- dehydrated amorphous SiO2 with strained, exposed Si sites and 1.4 free OH/nm², C atom (in C5H9O2; bonded to 4 C) of reacted tBuCOOH (split into C5H9O2 (on Si) and H (on O)), adsorbed at an areal density of 0.69/nm²: r2SCAN+rVV10 (remark: one small patch, and a learned potential made the glass; the surface is metastable, as it has a lower form; other products may be lower) min. C-C bond distance 1.51 Å, max. C-C bond distance 1.54 Å, vertical offset Δz from the highest non-H atom of the pre-adsorption surface 2.0 Å